[r2SCAN] Fe2NiP in I-4: volume per atom = 11.1 A^3/atom
[PBEsol] Y4RuPt3 intermetallic in #123: volume per atom = 20.1 A^3/atom
[PBEsol] Hf2TiRh3 intermetallic in #123: volume per atom = 16.0 A^3/atom
[PET-OMat-S (machine-learned potential)] Ta2Nb2Mn intermetallic in #139: volume per atom = 16.7 A^3/atom
[PET-MAD-S 1.6 (machine-learned potential)] BaAu2InSn intermetallic in #129: volume per atom = 26.4 A^3/atom
[r2SCAN] nickel aluminum phosphide (Ni2AlP) in #14: volume per atom = 12.2 A^3/atom
[r2SCAN] Ga2Al2P3As in #35: volume per atom = 20.9 A^3/atom
[MACE-MPA-0 (machine-learned potential)] Ru2CoAg intermetallic in #156: volume per atom = 14.1 A^3/atom